CdPb5S6 (#164) was studied in HSE06 (remark: doubtful), where its effective mass of electrons equals 0.26 mₑ.
Within r2SCAN, BiCsS2 (#160) is found to have an effective mass of electrons of 0.26 mₑ.
Rb3SbTe3 (#160) was studied in LDA, where its effective mass of electrons equals 0.44 mₑ.
Within PBEsol, Mg2GeSiN4 (I-4) is found to have an effective mass of electrons of 0.35 mₑ.
FrInSe2 (R-3m) was studied in r2SCAN, where its effective mass of electrons equals 0.14 mₑ.
Within rev-vdW-DF2, Li4NCl (#166) is found to have an effective mass of electrons of 0.40 mₑ.
Within LDA, AlGa2Te3 (#12) is found to have an effective mass of electrons of 0.21 mₑ.
Within TASK, CsCdAs (C2/m) is found to have an effective mass of electrons of 0.34 mₑ.
Within r2SCAN, HfSnSi2O8 (#65) is found to have an effective mass of electrons of 0.41 mₑ.
Mo2S2SeTe (Cm) was studied in rVV10 (remark: doubtful), where its effective mass of electrons equals 0.68 mₑ.
Mg4GeSe2S3 (#8) was studied in PBEsol, where its effective mass of electrons equals 0.14 mₑ.
TlAuI2 (C2/m) was studied in LDA, where its effective mass of electrons equals 0.49 mₑ.
Tl3BiSe3 (R3m) was studied in LDA, where its effective mass of electrons equals 0.33 mₑ.
Within rVV10, LuSbBr6 (#5) (remark: doubtful) is found to have an effective mass of electrons of 1.01 mₑ.
Within AM05, Ag2MgSiSe2S2 (#7) is found to have an effective mass of electrons of 0.18 mₑ.
CuCs5Sb2 (#166) was studied in LDA, where its effective mass of electrons equals 0.22 mₑ.
Within TASK, BaLi2Se2 (#164) is found to have an effective mass of electrons of 0.65 mₑ.
Within r2SCAN, Bi2O2ClI (#99) is found to have an effective mass of electrons of 0.38 mₑ.
Within TM, Zr2TiSiO8 (Imm2) (remark: doubtful) is found to have an effective mass of electrons of 1.55 mₑ.
ZnHg2Cd3S6 (#156) was studied in PBEsol (remark: doubtful: the gap is so narrow that the bands may be inverted), where its effective mass of electrons equals 0.06 mₑ.
Within TASK, Zn4Pb2S5Se (#160) is found to have an effective mass of electrons of 0.94 mₑ.
Within MS1, RhRbS2 (#160) is found to have an effective mass of electrons of 0.48 mₑ.
Within LDA, Y2S2Te (#164) is found to have an effective mass of electrons of 0.59 mₑ.
ZnPbSSe (#156) was studied in PBEsol, where its effective mass of electrons equals 0.18 mₑ.